Calculated properties

At the transition-state theory on optB88-vdW//r2SCAN+rVV10 (no better than guessing on published processes) level, the initial uptake of bis(cyclopentadienyl)ruthenium with no inhibitor on adsorbate-free TiN(100) paired with non-crystalline SiO₂ bearing 4.1 OH per square nanometre (precursor partial pressure 10 Pa) (remark: r2SCAN+rVV10 missed its lab check on sticking probabilities; first steps on ideal surfaces, not a film's selectivity; one patch of a glass that a learned potential made; the limits are for a further step that takes 1 s or no time; the slab has a lower form; this approach missed its lab check on selectivity; uptake on TiN(100) may be too high) shows a lower limit of log10 of the uptake rate on TiN(100) over that on SiO2 (150 °C) of 3.5, a lower limit of log10 of the uptake rate on TiN(100) over that on SiO2 (250 °C) of 2.0, a lower limit of log10 of the uptake rate on TiN(100) over that on SiO2 (350 °C) of 1.1, a upper limit of log10 of the uptake rate on TiN(100) over that on SiO2 (150 °C) of 7.9, a upper limit of log10 of the uptake rate on TiN(100) over that on SiO2 (250 °C) of 5.6 and a upper limit of log10 of the uptake rate on TiN(100) over that on SiO2 (350 °C) of 4.1.